Calculated properties

Within r2SCAN+rVV10, HfCl4 adsorbed on a full inhibitor layer of aniline (bound by aniline → C6H6N* + H*; 3.6 per nm²), less one molecule per cell, on unpassivated (111)-oriented CoSi₂ with a terminal Si-Co-Si trilayer (in-plane cell area 1.10 nm²) is found to have a nearest-neighbour distance from the molecule's Hf to surface Si of 3.22 angstrom, a nearest-neighbour distance from the molecule's Cl to surface Si of 2.30 angstrom, a minimum interatomic distance between Hf of the adsorbed molecule and N of the inhibitor layer of 2.34 angstrom, a vertical position of the precursor's Hf atom relative to the topmost non-hydrogen atom of the unperturbed layer, positive above of -2.3 angstrom and a net QTAIM (Bader) charge of the adsorbed species of -0.32 e.